ordered W<sub>0.75</sub>Mo<sub>0.25</sub>SO [Pm, no. 6] by rVV10 → formation energy -1.43 eV per atom
In2GaAlAs4 [R3m] by DFT (PBEsol) → formation energy -0.26 eV per atom
rock-salt gallium mononitride by hybrid DFT (HSE06) (remark: doubtful: it includes the strain energy of another functional's geometry) → formation energy -0.12 eV per atom; vs expt.: GaN (P63mc): formation enthalpy -160 kJ/mol, or -0.85 eV/atom
ordered IrIn<sub>0.5</sub>Ga<sub>0.5</sub> [P4/mmm, no. 123] by r²SCAN+SOC → formation energy -0.28 eV per atom
Nb<sub>4</sub>SnC<sub>2</sub>P [P-6m2, no. 187] by PET-MAD-S 1.6 (machine-learned potential) → formation energy -0.73 eV per atom
Ta<sub>2</sub>AgCl<sub>12</sub> [P-1, no. 2] by HSE06+D3(BJ) → formation energy -1.24 eV per atom
TiPtGe [P6<sub>3</sub>mc, no. 186] by DFT (r2SCAN) → formation energy -0.84 eV per atom
AgAuAs<sub>2</sub>O<sub>4</sub> [Pm, no. 6] by DFT-LDA → formation energy -0.90 eV per atom
ordered Mg<sub>0.2</sub>Hg<sub>0.6</sub>Zn<sub>0.2</sub>Te [R3m, no. 160] by DFT (PBEsol) → formation energy -0.32 eV per atom
SnSc<sub>4</sub>Se<sub>7</sub> [P-3m1, no. 164] by vdW-DF2 → formation energy -1.47 eV per atom
Li<sub>2</sub>TlAsS<sub>4</sub> [I-42m, no. 121] by DFT (r2SCAN) → formation energy -0.78 eV per atom
RbZn<sub>2</sub>BO<sub>3</sub>Cl<sub>2</sub> [R32, no. 155] by DFT (PBEsol) → formation energy -1.87 eV per atom
K<sub>3</sub>SbSe<sub>3</sub> [R3m, no. 160] by MS2 → formation energy -0.98 eV per atom
Ti<sub>6</sub>PtIn [Pm-3, no. 200] by DFT-LDA (remark: doubtful: it includes the strain energy of another functional's geometry) → formation energy -0.42 eV per atom
TiZrV2N4 [P3m1] by TPSS → formation energy -1.25 eV per atom
CoNiGe<sub>2</sub>Si<sub>2</sub> [R-3m, no. 166] by r²SCAN+rVV10 → formation energy -0.25 eV per atom
Sc5P4As [Immm] by hybrid DFT (HSE06) → formation energy -1.69 eV per atom
In<sub>2</sub>Al<sub>2</sub>N<sub>3</sub>P [Pmm2, no. 25] by r²SCAN+rVV10+SOC → formation energy -0.61 eV per atom
PbBi<sub>2</sub>ZrO<sub>6</sub> [R3, no. 146] by MACE-MPA-0 (machine-learned potential) → formation energy -1.92 eV per atom
AlSiCN [P3m1, no. 156] by DFT (r2SCAN) → formation energy -0.96 eV per atom
Cu<sub>3</sub>VS<sub>2</sub>Te<sub>2</sub> [Cmm2, no. 35] by DFT-LDA (remark: doubtful: it includes the strain energy of another functional's geometry) → formation energy -0.37 eV per atom
ScRh<sub>2</sub>PtB [P4/mmm, no. 123] by PET-OMat-S (machine-learned potential) → formation energy -0.79 eV per atom
HfAlC2 [P4/mmm] by hybrid DFT (HSE06) → formation energy -0.04 eV per atom
RbTl<sub>2</sub>TaO<sub>4</sub> [Cm, no. 8] by N12 → formation energy -1.80 eV per atom
ordered Cd<sub>0.125</sub>Zn<sub>0.875</sub>S [P3m1, no. 156] by DFT (r2SCAN) → formation energy -0.96 eV per atom
PdZn2 [P4/mmm] by mBEEF (remark: doubtful: it includes the strain energy of another functional's geometry) → formation energy -0.40 eV per atom
WTi3C4 [P-6m2] by hybrid DFT (HSE06) (remark: doubtful: it includes the strain energy of another functional's geometry) → formation energy -0.15 eV per atom
MoCu3 [Pmmm] by DFT-LDA (remark: doubtful: it includes the strain energy of another functional's geometry) → formation energy 0.24 eV per atom
stannite Cu2HgGeTe4 [I-42m] by BEEF-vdW → formation energy -0.09 eV per atom
Zn<sub>4</sub>IrCu [I4/mmm, no. 139] by LAK (remark: doubtful: it includes the strain energy of another functional's geometry) → formation energy -0.28 eV per atom
ZrRhPdAg [Pmmm, no. 47] by optPBE-vdW → formation energy -0.57 eV per atom
ScZrIr<sub>2</sub> [Cmmm, no. 65] by DFT (r2SCAN) → formation energy -1.01 eV per atom